First-principles data

monoclinic hafnia, defect pair of a vacancy on the O sublattice and a La-on-Hf substitution, O sublattice position coordinated by 3 Hf atoms, mean separation 2.08 Å, total spin magnetization 1 μB (charge state +2), 0 μB (charge state +1) | HISS | mass-weighted displacement ΔQ between the charge states (+2/+1) 3.71 amu^½ Å | largest displacement of an atom between the charge states (+2/+1) 0.26 Å